Computed values

We ran DD-RSH-CAM on fluorine in an interstitial position in tetragonal PTO (remark: the guest may have taken a host atom's site; this charge state isn't settled) and found that its F–Ti nearest-neighbour bond length for charge +3 is 1.86 Å.